ZnSr₃ON₂ (space group P4/mmm, tetragonal) by strained cells' stresses (r2SCAN) -> longitudinal elastic constant cl (input to AMSET) 137 GPa
beta-CdP₂ (space group P4₃2₁2, tetragonal) by strained cells' stresses (r2SCAN+rVV10) -> longitudinal elastic constant cl (input to AMSET) 104 GPa
Nb₂Te₉ (space group P1̄, triclinic), temperature: 300, bands: hse06, carriers: holes, doping: 19 by strained cells' stresses (r2SCAN+rVV10) -> longitudinal elastic constant cl (input to AMSET) 32 GPa
rock salt ScN by strained cells' stresses (r2SCAN) -> longitudinal elastic constant cl (input to AMSET) 438 GPa
orthorhombic MgGeN2 (space group Pna21) by strained cells' stresses (r2SCAN+rVV10) -> longitudinal elastic constant cl (input to AMSET) 286 GPa
GaZnCuSe₃ (space group Cm, monoclinic), temperature: 600, bands: hse06, carriers: electrons, doping: 19 by strained cells' stresses (r2SCAN+rVV10) -> longitudinal elastic constant cl (input to AMSET) 111 GPa
PdSeS (space group P2₁2₁2₁, orthorhombic) by strained cells' stresses (r2SCAN+rVV10) -> longitudinal elastic constant cl (input to AMSET) 81 GPa
RuTeSe (space group P2₁3, cubic) by strained cells' stresses (r2SCAN) -> longitudinal elastic constant cl (input to AMSET) 251 GPa
CuZn2GaTe4 (space group I-42m) by strained cells' stresses (r2SCAN) -> longitudinal elastic constant cl (input to AMSET) 88 GPa
InKTe₂ (space group I4/mcm, tetragonal) by strained cells' stresses (r2SCAN+rVV10) -> longitudinal elastic constant cl (input to AMSET) 40 GPa
Cs₂SiSe₃ (space group C2/m, monoclinic) by strained cells' stresses (r2SCAN+rVV10) -> longitudinal elastic constant cl (input to AMSET) 26 GPa
Al₂Te₂Se (space group Cc, monoclinic), temperature: 600, bands: hse06, carriers: electrons, doping: 19 by strained cells' stresses (r2SCAN+rVV10) -> longitudinal elastic constant cl (input to AMSET) 56 GPa
GaLaTe₂ (space group R3̄m, rhombohedral), temperature: 900, bands: hse06, carriers: electrons, doping: 19 by strained cells' stresses (r2SCAN) -> longitudinal elastic constant cl (input to AMSET) 55 GPa
RbK2Au3P2 (space group R-3m) by strained cells' stresses (r2SCAN+rVV10) -> longitudinal elastic constant cl (input to AMSET) 46 GPa
ZnMg₂Te₃ (space group Cc, monoclinic) by strained cells' stresses (r2SCAN) -> longitudinal elastic constant cl (input to AMSET) 63 GPa
Na₃SbO₄ (space group P2/c, monoclinic) by strained cells' stresses (r2SCAN) -> longitudinal elastic constant cl (input to AMSET) 147 GPa
orthorhombic GeTe by strained cells' stresses (r2SCAN+rVV10) -> longitudinal elastic constant cl (input to AMSET) 44 GPa
AgBaP (space group P6₃/mmc, hexagonal) by strained cells' stresses (r2SCAN+rVV10) -> longitudinal elastic constant cl (input to AMSET) 109 GPa
γ-Ca₂SiO₄ (space group Pnma, orthorhombic) by strained cells' stresses (r2SCAN) -> longitudinal elastic constant cl (input to AMSET) 169 GPa
Bi₄Te₅S (space group R3̄m, rhombohedral), temperature: 600, bands: hse06, carriers: holes, doping: 19 by strained cells' stresses (r2SCAN+rVV10) -> longitudinal elastic constant cl (input to AMSET) 52 GPa
Mg4CdSe5 (space group P3m1) by strained cells' stresses (r2SCAN) -> longitudinal elastic constant cl (input to AMSET) 72 GPa
SrCaO₄ (space group C2, monoclinic) by strained cells' stresses (r2SCAN) -> longitudinal elastic constant cl (input to AMSET) 138 GPa
Ga₂BiS₄ (space group P4/nnc, tetragonal), temperature: 600, bands: hse06, carriers: electrons, doping: 19 by strained cells' stresses (r2SCAN+rVV10) -> longitudinal elastic constant cl (input to AMSET) 58 GPa
Cu₂Ca₄O₇ (space group P2₁/c, monoclinic) by strained cells' stresses (r2SCAN+U) -> longitudinal elastic constant cl (input to AMSET) 194 GPa
SbAsTe₃ (space group C2/m, monoclinic), temperature: 900, carriers: electrons, doping: 19 by strained cells' stresses (r2SCAN+rVV10) -> longitudinal elastic constant cl (input to AMSET) 48 GPa
V₂Ba₃O₈ (space group R3̄m, rhombohedral) by strained cells' stresses (r2SCAN) -> longitudinal elastic constant cl (input to AMSET) 126 GPa
PdLa₂Se₃ (space group Pnma, orthorhombic) by strained cells' stresses (r2SCAN+rVV10) -> longitudinal elastic constant cl (input to AMSET) 106 GPa
AgBaSeF (space group P4/nmm, tetragonal), temperature: 300, bands: hse06, carriers: electrons, doping: 19 by strained cells' stresses (r2SCAN) -> longitudinal elastic constant cl (input to AMSET) 85 GPa
ZnCu₂SiTe₂Se₂ (space group C2, monoclinic), temperature: 600, bands: hse06, carriers: electrons, doping: 19 by strained cells' stresses (r2SCAN) -> longitudinal elastic constant cl (input to AMSET) 100 GPa
stannite-type InZn₂CuSe₄ by strained cells' stresses (r2SCAN) -> longitudinal elastic constant cl (input to AMSET) 99 GPa
GaSc₃S₆ (space group R3, rhombohedral) by strained cells' stresses (r2SCAN) -> longitudinal elastic constant cl (input to AMSET) 129 GPa
Al₂CaP₂ (space group P6₃/mmc, hexagonal) by strained cells' stresses (r2SCAN+rVV10) -> longitudinal elastic constant cl (input to AMSET) 145 GPa